Calculated properties

r2SCAN run on amorphous mixed oxide of indium, gallium and zinc in the atomic proportions 2:1:3, O atom (bonded to 4 Zn; 3.52 Å from the defect) at an O vacancy (charge +2; the missing O was bonded to 1 In, 1 Ga and 2 Zn; nearest metals Zn at 2.2 Å, Ga at 2.3 Å, Zn at 2.4 Å, In at 2.6 Å and Zn at 3.4 Å) (remark: not checked against measurements; a learned potential made the glass; without the cell's charged background, about 0.2 eV higher per unit of positive charge; with the core hole its sign may differ) finished: initial-state O 1s binding energy relative to the average for oxygen in the defect-free film = 0.04 eV, ΔEB(O 1s, initial state) with respect to the same site in the defect-free cell = 0.35 eV
ωB97M-V//r2SCAN+rVV10 run on (10-14) facet of NiCl2, reaction Ni* + 2 Cl* + Hacnac(g) → Ni vacancy + NiCl(acnac)(g) + HCl(g) (acnac = 4-iminopent-2-en-2-olate) at a top Ni atom (originally bonded to 5 Cl), 1.44 nm² surface cell (remark: r2SCAN+rVV10 missed its lab check on which materials etch; another spin state is close in energy) finished: ΔE_rxn per atom removed (overall reaction) = 3.08 eV
RPBE ΔSCF on r2SCAN+rVV10 geometries run on adsorbate-free Mo(110), surface Mo atom (bonded to 10 Mo, and to 2 C of the adsorbate; level with the adsorbate-free surface's top heavy atom; one of 2 alike) beside intact adsorbed Mo(C6H6)2, adsorbed at a surface density of 0.89 × 10¹⁴ per cm² (remark: its lab check passed, but had no case like this; partly dissociated, with a bond stretched by over 18%) finished: BE(Mo 3d5/2) relative to the Fermi edge with single-line experimental calibration = 227.66 eV, ΔEB(Mo 3d5/2) relative to the substrate line = -0.24 eV
r2SCAN ΔSCF on r2SCAN+rVV10 geometries run on β-Si3N4(0001) with 6.0 F and 6.0 NH per nm², C atom (bonded to 3 H and C; 1.6 Å above the adsorbate-free surface's top heavy atom) of intact adsorbed AlEt3, adsorbed at a surface density of 0.67 × 10¹⁴ per cm² (remark: not checked against measurements; at best metastable, as a reacted form is lower) finished: shift in carbon 1s binding energy from that of carbon bonded to 3 H and one C in the gas-phase AlEt3 monomer = -0.98 eV, carbon 1s initial-state core-level shift relative to C bonded to 3 H and C in gaseous AlEt3 = 0.10 eV, screening contribution to the C 1s CLS with respect to C bonded to 3 H and C in AlEt3(g) = -1.08 eV
ωB97X-D3(BJ) run on the transition state of the gas-phase insertion SiH(N(CH3)2)3 + SiF2 → CH3N(CH3)Si(N(CH3)2)(SiHF2)N(CH3)CH3, singlet path finished: length of the Si-H bond being cleaved = 1.77 Å, bond order (Mayer) of the Si–H bond undergoing cleavage = 0.39, forming-bond distance r(Si–Si) = 2.46 Å, Mayer bond order of the forming Si-Si bond = 0.70, length of the developing silicon–hydrogen bond = 1.69 Å, MBO(Si···H) for the bond being formed = 0.51
HISS run on α-quartz SiO2 [P3221], vacancy of Si next to interstitial H, net spin 1 μB at charge 0 and 0 μB at charge -1, in a metastable form at charge 0 and -1 (remark: such values missed their lab check) finished: emission FWHM at 0 K for electron capture in charge state 0 = 0.68 eV, full width at half maximum of the emission band at 0 K for hole capture at charge -1 = 0.72 eV
HSE06 ΔSCF run on bilayer of a-Hf0.5Zr0.5O2 on top of a-SiO2, O atom (bonded to 2 Si at 1.70 to 1.73 Å and 1 Zr at 2.27 Å; 3.7 Å from the defect's centre; 0.1 Å into the amorphous Hf0.5Zr0.5O2 from the interface) at an O vacancy (charge +2; 3.1 Å into the amorphous SiO2 from the interface) in a stack (remark: atoms' shifts narrowly missed their lab check; one small model of the interface; includes a wider rearrangement of the stack) finished: O 1s core-level shift relative to the same atom in the defect-free structure = 1.78 eV
r2SCAN run on m-ZrO2, Al at the Zr position adjacent to Ga at the Zr position, lowest-energy configuration for each charge state (remark: not checked against measurements) finished: minimum principal component of the elastic dipole tensor, charge state -2, Fermi level at the valence band maximum (positive for expansion) = -18.7 eV, second-largest principal value of the elastic dipole tensor Pij at q = -2 with the Fermi level at the valence band edge (positive sign for expansion) = -2.7 eV, largest eigenvalue of the defect force-dipole tensor at charge -2, with the Fermi level at the valence band edge (positive when the defect expands the lattice) = -0.2 eV
r2SCAN run on a-InZnO (In:Zn = 5:1), O atom (bonded to 1 In and 2 Zn; 2.59 Å from the defect) at an O vacancy (charge +2; the missing O was bonded to 1 In and 2 Zn; nearest metals Zn at 2.0 Å, Zn at 2.1 Å, In at 2.3 Å, Zn at 3.2 Å and In at 3.6 Å) (remark: such values missed their lab check; a learned potential made the glass; the sign means little, as η is near 1) finished: ¹⁷O quadrupolar coupling constant C_Q = 4.22 MHz, quadrupolar asymmetry = 0.92
r2SCAN with HSE06 band edges run on MgZn3Se4 [P-43m], P on Zn's site, an ordered alloy, in the growth that favours it most, with chemical potentials relative to the elements of 0 eV for P and -1.35 eV for Zn (remark: not checked against measurements) finished: E_form at the VBM (q = +2) = 0.44 eV, E_form at the VBM (q = +1) = 0.89 eV, E_form at the VBM (q = 0) = 2.51 eV, E_form at the VBM (q = -1) = 4.65 eV, E_form at the VBM (q = -2) = 7.32 eV, E_form at the VBM (q = -3) = 10.40 eV
r2SCAN run on IrO2 [P42/mnm], Cl interstitial, other low-energy position, Cl in place of a host O pushed off-site, Cl neighbors Ir ×3 and O ×4, Cl offset 0.26 Å from the nearest regular O lattice site finished: nearest Cl–Ir separation = 2.17 Å, nearest Cl–O separation = 2.57 Å
r2SCAN ΔSCF on r2SCAN+rVV10 geometries run on clean (111) surface of Cu2O, surface Cu atom (bonded to O, and to O of the adsorbate; 0.6 Å below the adsorbate-free surface's top heavy atom) beside intact adsorbed iPrOH, adsorbed at a surface density of 0.81 × 10¹⁴ per cm² (remark: its lab check passed, but had no case like this; another termination may be more stable; the surface is metastable, as it has a lower form; includes a rearrangement of the slab; its calibration, in a metal, may not carry over; less sure for a transition metal in a compound) finished: binding energy Eb of the copper 2p3/2 level with respect to the vacuum level of the surface without adsorbates (calibrated to one measured line) = 937.69 eV
PBEsol on HSE06 geometries run on monoclinic HfO2 [P21/c], Y at the Hf position adjacent to the Li interstitial, charge -1, spin 1/2, about C1 symmetry, nucleus: Hf with 7 O at 2.08 to 2.26 Å, 3.21 Å from the atom with the most spin (remark: this charge is never the stable one) finished: spin density integrated over the atom's Voronoi cell = 0.137 electrons
r2SCAN with HSE06 band edges run on zinc-blende ZnS [F-43m], interstitial Cr (remark: a lower state may be missing; a further charge may be stable; a charge may not be stable) finished: maximum stable charge state, q_max = 3 e
r2SCAN+rVV10 run on polar Pca2₁ phase of ZrO2 with 12.5 cat.% La and compensating vacancies on 3.12% of O sites, 0% biaxial strain relative to the polar phase's (111) plane, lowest-energy orientation for this phase, one Zr28La4O62 SQS cell (remark: the best-oriented polar phase is strongly distorted) finished: cell volume per cation = 35.25 Å3, average in-plane normal stress, (σ1 + σ2)/2, tension positive = 0.4 GPa
r2SCAN+rVV10 run on amorphous Al2O3 slab with an areal density of 7.2 OH per nm², etch step HCl(g) → Cl (held as an anion, near the surface but with no covalent bond to it) + H (on 1 OH), with the surface's O-H formed, and O-H parted (HCl splitting its H-Cl bond, starting over Al and O), 1.11 nm² surface cell (remark: not checked against measurements; no saddle was found; one patch of a glass that a learned potential made; the barrier from the intact adsorbed state is unknown; the surface is metastable, as it has a lower form) finished: activation barrier relative to the initial state = 0.00 eV
PBEsol ΔSCF on r2SCAN+rVV10 geometries run on bare anatase TiO2(101), Ti atom (in C9H21O3Ti; bonded to 3 O, and to 2 O of the surface) of the adsorbed product of the step Ti(OiPr)4 → Ti(OiPr)3* + OiPr*, coverage 0.86 per nm² (remark: its lab check passed, but had no case like this; its calibration, in a metal, may not carry over; the product may have lower forms; less sure for a transition metal in a compound) finished: binding energy Eb of the titanium 2p3/2 level with respect to the vacuum level of the surface without adsorbates (calibrated to one measured line) = 462.92 eV
ωB97M-V/SMD//B3LYP-D4 run on the transition state in the aqueous cleavage of the Si-Si bond of SiH2-Si on an edge of a ten-atom cage cut from silicon and capped with H, as on a (100) face (a cluster model of silicon) by acid hydrolysis with H3O⁺, 3 further explicit waters, etchant at 1 mol/L, direct path with no adduct; at this point: Si-O forms, Si-Si breaks and 2 H transfers finished: Si(central)–Si(leaving) Wiberg index = 0.08, q_IAO(central Si) = 0.82 e, IAO-derived partial atomic charge on the Si being displaced = -0.29 e, bond order (Wiberg) of the nascent Si–O bond = 0.63
CCSD(T) with measured sublimation enthalpies run on Rh(CH2CHCH2)3(g) + 3/2 CH3OH(g) → Rh(s) + 3 CH3CHCH2(g) + 3/2 HCHO(g) finished: enthalpy change of the reaction at 298 K = -0.51 eV
B3LYP-D4/C-PCM run on the third transition state in the aqueous cleavage of the Y-O bond of Y(OH)2(H2O)-OSi(OH)3 (a cluster model of a silicate of Y) by HF2⁻, 3 further explicit waters, etchant at 1 mol/L, a path on which the metal first binds the new group; at this point: Y-O breaks finished: d(Y–O) for the bond to the leaving group = 3.094 Å, abs(ν_imag) = 92 cm⁻¹
rev-vdW-DF2 run on elementary step AlCl4* → AlCl3* + Cl* on the Al/Cu-terminated η2-CuAl(001) surface, with cell axes ordered b < c < a (remark: this method missed its lab check) finished: energy barrier for the surface reaction from the adsorbed initial state = 0.05 eV
r2SCAN+rVV10 run on one Si atom on free-standing monolayer h-BN with a four-atom hole (one N and its three neighbours), where it lands (remark: bonds of the sheet break open) finished: m_opp,max within the PAW sphere = 0.60 μB, maximum local moment magnitude, PAW-sphere integrated = 0.60 μB
r2SCAN run on amorphous mixed oxide of indium, gallium and zinc in the atomic proportions 5:1:3, O atom (bonded to 2 In and 2 Zn; 3.69 Å from the defect) at interstitial H (charge -1; as a hydroxyl; nearest metals Ga at 2.3 Å, Zn at 2.4 Å, In at 2.7 Å, Zn at 2.8 Å and In at 2.9 Å) (remark: not checked against measurements; a learned potential made the glass; it may ionize in a larger cell; metals trap two of the electrons, and in HSE06 such forms are almost never as stable as charge +1; includes a lasting rearrangement of the glass; without the cell's charged background, about 0.2 eV higher per unit of positive charge; with the core hole its sign may differ) finished: initial-state O 1s binding energy relative to the average for oxygen in the defect-free film = 0.22 eV, ΔEB(O 1s, initial state) with respect to the same site in the defect-free cell = 0.48 eV
r2SCAN+rVV10 run on otherwise bare GaP(110) surface, reaction H2(g) + CH3* → H* + CH4(g) (exchange with a surface group; the molecule's H atom bonds to the surface group's C atom, and the rest of the molecule stays on the surface) at a surface Ga atom, one P neighbour carrying H, 1.25 nm² slab cell (remark: not checked against measurements) finished: ΔE from infinitely separated reactants to infinitely separated products = -0.01 eV, ΔE (separated reactants → adsorbed products, before desorption) = -0.25 eV, volatile by-product desorption energy = 0.23 eV